Computed values

Task: estimate the optB88-vdW//rev-vdW-DF2 result for the reaction chd* → cyclo[CH₂CHCHCHCHCH]* + H* on Ir(111) precovered with 2.9 PF₃ per nm² (1.03 nm² cell, chd: 1,3-cyclohexadiene) (remark: the same calculation in rev-vdW-DF2 missed its lab check on clean surfaces' barriers).
Answer: activation barrier from the adsorbed reactant 0.70 eV and energy of the transition state less that on the clean surface, both relative to the gas 0.29 eV